r2SCAN shifted to the HSE06 gap run on triclinic Cu3Na2Ge4O12 (P-1) finished: refractive index at 589 nm for light polarized at 48° to b = 1.72, refractive index (589 nm, 39° from c) = 1.85, refractive index at 589 nm in a direction 43° from the a axis = 1.87